Simulation summary

* Sn2Sc8Se3S3 (C2/m, no. 12): r²SCAN+SOC (remark: doubtful: it includes the strain energy of another functional's geometry) ΔH_mix relative to Sc4SnSe3 (Cmmm) and Sc4SnS3 (Cmmm) 13.37 meV atom⁻¹